Calculated properties

formula	symmetry	case	theory	average displacement of first-nearest-neighbor atoms away from the defect site [Å]	largest host-atom relaxation distance [Å]
Si₄GeC₃	P-43m	neutral Si vacancy defect (VSi), 32-site supercell	GGA-PBEsol	-0.424	1.745
Mn₂LiSe₄	I4₁/amd	neutral antisite Li on the Mn sublattice (LiMn), 28-site supercell	GGA-PBE	0.128	0.234
AgNO₃ (silver nitrate)	R3c	neutral N vacancy defect (VN), 40-site supercell	GGA-PBE	-0.355	1.320
GaIn₄As₂Sb₃	Cm	neutral In vacancy defect (VIn) (site 4 of 4), 30-site supercell	r²SCAN	-0.441	0.586
Zn₂Cd₃S₃Se₂	Cm	neutral Se vacancy defect (VSe) (next to 3 Cd and 1 Zn), 30-site supercell	r²SCAN	-0.360	0.588
Ce₂S₂Te	P-3m1	neutral antisite S on the Te sublattice (STe), 30-site supercell	GGA-PBE	-0.124	0.126
MoWSe₃Te	P3m1	neutral W vacancy defect (VW), 24-site supercell	rev-vdW-DF2	-0.001	0.356
InScO₃	P6₃/mmc	neutral antisite Sc on the In sublattice (ScIn), 30-site supercell	GGA-PBE	-0.049	0.049